First-principles data

1. slab of Si(110) whose top-layer atoms are each capped with one F, etch step (*Si)(*SiF)SiF2 + H(g) → (*Si)SiHF2 + *SiF• (H• breaking the Si-Si chain bond; once the site has reacted with 1 F2), simulation box with 1.25 nm² in-plane area: r2SCAN+rVV10 (remark: this method missed its lab check on barriers; no saddle was found; semilocal DFT tends to lower or remove radicals' barriers) activation barrier (from the start of the path) 0.00 eV
2. Mo(110) with 5.4 Cl per nm² on its terrace, etch step *MoOCl3 + *Cl → MoOCl4(g) (the Mo is an adatom, and takes Cl from the terrace), 1.12 nm² cell: rev-vdW-DF2//r2SCAN+rVV10 (remark: not checked against measurements; its electronic state is in doubt; the saddle may be that of another motion) activation barrier 0.84 eV, reverse barrier (from the adsorbed products) 0.00 eV
3. β-phase Ga2O3(010) surface after hydroxylation, with areal densities of 5.8 nm⁻² for terminal OH and 5.8 nm⁻² for bridging OH, reaction O-H* + HfCl4 → O-HfCl3* + HCl (first ligand exchange), slab model with a 1.37 nm² lateral cell: rev-vdW-DF2//r2SCAN+rVV10 (remark: r2SCAN+rVV10 missed its lab check on barriers; a higher saddle may lie on the way) activation barrier (from the adsorbed state) 1.52 eV, transition-state energy (relative to the separated reactants) -0.65 eV, reverse barrier (from the adsorbed products) 0.02 eV, overall barrier (largest rise from any state to a later one, desorption included) 1.63 eV
4. glassy TiO2, reaction Ti-O + H2O → Ti-OH + H-O of one molecule with one Ti-O bond, via the lowest-energy TS located among the bonds studied: rev-vdW-DF2 on r2SCAN+rVV10 geometries (remark: barely checked against measurements; a learned potential made the glass; probably about 0.2 eV too low, to judge by coupled cluster on molecules; the search is unsure in glasses with a metal; the attacked bond doesn't fully break) activation barrier (from the molecule's lowest state beside the bond) 0.61 eV
5. TiN (100), bare, reaction MoCp2H2 → MoH2(C5H5)* + C5H5* (MoCp2H2 = bis(cyclopentadienyl)dihydridomolybdenum), 1.16 nm² of surface per supercell: optB88-vdW//r2SCAN+rVV10 (remark: r2SCAN+rVV10 missed its lab check on barriers; a higher saddle may lie on the way; crowded by its periodic images; the adsorbed molecule has a nearly broken bond) activation barrier (from the adsorbed state) 0.07 eV
6. glassy Ta2O5, reaction Ta-O + HF → Ta-F + H-O of one molecule with one Ta-O bond, one scissile bond of 2.06 Å selected for a low-lying transition state, with 5 O around the target Ta and 2 Ta around the leaving O, whose other bond is at 139° to it: r2SCAN on r2SCAN+rVV10 geometries (remark: barely checked against measurements; a learned potential made the glass; other bonds change too; probably about 0.2 eV too low, to judge by coupled cluster on molecules; the search is unsure in glasses with a metal; includes the molecule's move from another atom, where it may react more easily; next to no barrier is left with zero-point energy; the attacked bond doesn't fully break) activation barrier (from the molecule's lowest state beside the bond) 0.02 eV
7. hydroxylated (-111) surface of monoclinic ZrO2, with 4.5 bridging OH groups per nm², reaction C2H3O2* + H2O → AcOH + OH* at a full inhibitor layer of acetic acid (bound by AcOH + OH* → C2H3O2* + H2O; 4.5 per nm²), 1.33 nm² of surface per supercell: ωB97M-V//r2SCAN+rVV10 (remark: r2SCAN+rVV10 missed its lab check on layers' densities and losses; a higher saddle may lie on the way; the saddle may be that of another motion) activation barrier (from the adsorbed state) 1.44 eV, transition-state energy (relative to the separated reactants) 0.20 eV
8. clean Ge(001)-(2×1), reaction Si (adatom) + Ge (top layer) → Si (top layer) + Ge (adatom) (an adatom's exchange into the top layer), slab model with a 2.56 nm² lateral cell: r2SCAN+rVV10 (remark: not checked against measurements) activation barrier 0.72 eV, reverse barrier 0.83 eV
9. clean Ge(001)-(2×1) under −1.5% biaxial strain, reaction SiH2Cl2(g) → SiHCl2* + H* (dissociative adsorption) at the two atoms of one dimer (bare Ge and bare Ge), slab model with a 2.48 nm² lateral cell: RPBE//r2SCAN+rVV10 (remark: r2SCAN+rVV10 missed its lab check on barriers) activation barrier (from the adsorbed state) 0.56 eV, transition-state energy (relative to the separated reactants) 0.80 eV, reverse barrier 1.59 eV, overall barrier (largest rise from any state to a later one) 0.80 eV
10. organosilicate glass (SiCOH) with CH2 as a quarter of its bridges (modelled as Si32C16O48H32), reaction Si-C + HCl → Si-Cl + H-C of one molecule with one Si-C bond, at the bond with the lowest transition state found: rev-vdW-DF2 on r2SCAN+rVV10 geometries (remark: barely checked against measurements; the glass is a bond-switching model; probably about 0.2 eV too low, to judge by coupled cluster on molecules) activation barrier (from the molecule's lowest state beside the bond) 1.32 eV
11. dehydrated surface of amorphous SiO2 bearing strained, exposed Si centers and 1.4 free OH groups per square nanometer, reaction BCl3 → BCl2* + Cl*, 1.45 nm² of surface per supercell: HSE06-D3(BJ)//r2SCAN+rVV10 (remark: r2SCAN+rVV10 missed its lab check on barriers; one patch of a glass that a learned potential made; the slab has a lower form) activation barrier (from the adsorbed state) 0.37 eV, transition-state energy (relative to the separated reactants) -0.29 eV
12. 4H-SiC(000-1) with bilayer-height steps and H termination away from the reaction site, reaction Cl* + H* → HCl(g) (recombinative desorption) at an atom of a step's edge and a top atom bonded to it (Si-Cl and C-H), slab model with a 2.62 nm² lateral cell: HSE06-D3(BJ)//r2SCAN+rVV10 (remark: r2SCAN+rVV10 missed its lab check on barriers; the saddle may be that of another motion) activation barrier 3.74 eV, reverse barrier (from the adsorbed products) 0.10 eV, overall barrier (largest rise from any state to a later one, desorption included) 4.04 eV